Calculated properties

Crystal, Space group, Case, Method, Result
Ru(TeO3)2, P21/c, at 600 K, DFT (r2SCAN), lattice heat conductivity 2.3 W/m·K; κL (isotopically pure) 2.3 W/m·K; polycrystalline lattice thermal conductivity (100 nm grain size) 1.8 W/m·K; thermal diffusivity due to phonons 0.96 mm²/s; volumetric heat capacity at constant volume 2.35 MJ/(m³ K); heat-capacity-weighted anharmonic phonon linewidth as a percentage of frequency 3.8
Sr2HoSbO6, P21/c, at 600 K, DFT (r2SCAN), a-axis lattice thermal conductivity 1.9 W/m·K; phonon thermal conductivity along b 1.9 W/m·K; c-axis lattice thermal conductivity 1.9 W/m·K